First-principles data

Q: What does HSE06 (relaxed in HSE06) give for fluorine interstitial in melt-quenched amorphous InGaZnO4 (270 K/ps) (at a site where it rests at charge -1 as a fluoride ion, with F bonded to Zn at 2.04 Å, In at 2.15 Å, Fermi level at the conduction band minimum, against ½F2) (remark: a learned potential made the glass; not checked against measurements; one site in one model)?
A: The defect formation energy, q = -1 is -3.58 eV.

Task: estimate the optB88-vdW//rev-vdW-DF2 result for CH2 adsorbed on Al/Co-terminated CoAl(110) (remark: the same calculation in rev-vdW-DF2 missed its lab check).
Answer: formation energy (reference species: CH4(g), H2(g)) 0.90 eV

Task: estimate the HSE06 (relaxed in HSE06) result for oxygen interstitial (O_i) in amorphous Ga-Zn oxide with Ga:Zn = 5:1 (at a site where it rests at charge 0 as a peroxide ion, with O bonded to Ga at 1.93 Å, Ga at 1.95 Å, and O bonded to Ga at 2.02 Å, Ga at 2.04 Å, Fermi level at the conduction band minimum, against ½O2) (remark: a learned potential made the glass; not checked against measurements, and a related check on crystals missed; one site in one model; includes a lasting rearrangement of the glass).
Answer: defect formation energy, q = 0 0.92 eV, defect formation energy, q = -1 -0.57 eV and defect formation energy, q = -2 -2.62 eV

Task: estimate the optB88-vdW//rev-vdW-DF2 result for Rh(cyclo[CH2CHCHCHCHCH])(MeCp) adsorbed on Rh(211) (remark: the same calculation in rev-vdW-DF2 missed its lab check; a bond is so stretched that an adsorbate may be little more than its pieces).
Answer: formation energy E_f with respect to solid rhodium and gaseous CH4 and H2 8.50 eV

Task: estimate the rev-vdW-DF2 result for CH3C(C)C adsorbed on the Ir (111) facet (remark: this method missed its lab check).
Answer: formation energy (reference species: CH4(g), H2(g)) 4.07 eV

Q: What does r2SCAN+rVV10//rev-vdW-DF2 give for cyclo[CCCHCHCHCH] adsorbed on Si-terminated tetragonal WSi2(112) (remark: the same calculation in rev-vdW-DF2 missed its lab check)?
A: The formation energy (reference species: CH4(g), H2(g)) is 7.24 eV.

Task: estimate the r2SCAN meta-GGA result for missing O atom near the interface of amorphous HfO2 with amorphous InGa3Zn2O8 (2.0 Å into the amorphous HfO2 from interface 1, at a site bonded to 3 Hf + 1 Zn, Fermi level at the VBM of amorphous InGa3Zn2O8, against O2 molecules) (remark: one site in one model; includes a wider rearrangement of the stack; a lower structure may be missing; not checked against measurements).
Answer: formation energy (q = +2) -1.53 eV

Q: What does r2SCAN+rVV10//rev-vdW-DF2 give for SiH3SiH2 adsorbed on Mo/Si-terminated tetragonal MoSi2(110) (remark: the same calculation in rev-vdW-DF2 missed its lab check; an adsorbate has partly split)?
A: The formation energy (reference species: SiH4(g), H2(g)) is -2.28 eV.